Within DFT-PBE, BiSb [Fm-3m, #225] (remark: doubtful) is found to have a density of states within about 0.2 eV of the Fermi level of 0.228 states/eV per atom.
Within DFT-PBEsol, Mn3Cd3O8 [C2/m] (-0.75% uniaxial strain along [010]) is found to have a lattice constant a of 10.85 Å, a lattice constant b of 5.804 Å, a lattice constant c of 6.292 Å, a density of 6.273 g/cm³, a mean distance to the nearest neighbour of 1.985 Å and a shortest distance from O to its first shell of neighbours of 1.907 Å.